{"compound": "tetragonal Cd4BeSe5", "space_group": "I-4", "system": "carriers: electrons", "method": "HSE06 with spin-orbit coupling where it matters, at 300 K", "electron density-of-states effective mass (HSE06) [mₑ]": 0.14}
{"compound": "monoclinic CaZr4O9", "space_group": "C2/m", "method": "HSE06 with spin-orbit coupling where it matters, at 300 K", "electron density-of-states effective mass (HSE06) [mₑ]": 1.94}
{"compound": "triclinic Bi3SbO7", "space_group": "P-1", "method": "HSE06 with spin-orbit coupling where it matters, at 300 K", "electron density-of-states effective mass (HSE06) [mₑ]": 1.58}
{"compound": "tetragonal Sr3AlSbO7", "space_group": "I4mm", "method": "HSE06 with spin-orbit coupling where it matters, at 300 K", "electron density-of-states effective mass (HSE06) [mₑ]": 0.58}
{"compound": "monoclinic SrSeO3 (strontium selenite)", "space_group": "P21/m", "method": "HSE06 with spin-orbit coupling where it matters, at 300 K", "electron density-of-states effective mass (HSE06) [mₑ]": 2.85}
{"compound": "hexagonal Ca3SbBO3", "space_group": "P63/mmc", "system": "carriers: electrons", "method": "HSE06 with spin-orbit coupling where it matters, at 300 K", "electron density-of-states effective mass (HSE06) [mₑ]": 1.59}
{"compound": "Ag2HgSnSe4", "space_group": "Pmn21", "system": "carriers: electrons", "method": "HSE06 with spin-orbit coupling where it matters, at 300 K", "electron density-of-states effective mass (HSE06) [mₑ]": 0.07}
{"compound": "LaAg3S3", "space_group": "R-3", "system": "carriers: electrons", "method": "HSE06 with spin-orbit coupling where it matters, at 300 K", "electron density-of-states effective mass (HSE06) [mₑ]": 0.27}
{"compound": "wolframite indium niobate", "method": "HSE06 with spin-orbit coupling where it matters, at 300 K", "electron density-of-states effective mass (HSE06) [mₑ]": 2.28}
{"compound": "rhombohedral Y6TeO12", "space_group": "R-3", "method": "HSE06 with spin-orbit coupling where it matters, at 300 K", "electron density-of-states effective mass (HSE06) [mₑ]": 0.81}
{"compound": "orthorhombic RaGe2O5", "space_group": "Cmce", "method": "HSE06 with spin-orbit coupling where it matters, at 300 K", "electron density-of-states effective mass (HSE06) [mₑ]": 0.32}
{"compound": "rhombohedral TlAgO2", "space_group": "R-3m", "method": "HSE06 with spin-orbit coupling where it matters, at 300 K", "electron density-of-states effective mass (HSE06) [mₑ]": 0.24}
{"compound": "rhombohedral Bi6TeO12", "space_group": "R-3", "method": "HSE06 with spin-orbit coupling where it matters, at 300 K", "electron density-of-states effective mass (HSE06) [mₑ]": 3.89}
{"compound": "triclinic PrBi7Sn6O24", "space_group": "P1", "method": "HSE06 with spin-orbit coupling where it matters, at 300 K", "remark": "without spin-orbit coupling", "electron density-of-states effective mass (HSE06) [mₑ]": 0.85}
{"compound": "rhombohedral Ba3Sb2O8", "space_group": "R-3m", "method": "HSE06 with spin-orbit coupling where it matters, at 300 K", "electron density-of-states effective mass (HSE06) [mₑ]": 0.42}
{"compound": "rhombohedral MgZrN2", "space_group": "R-3m", "method": "HSE06 with spin-orbit coupling where it matters, at 300 K", "electron density-of-states effective mass (HSE06) [mₑ]": 0.97}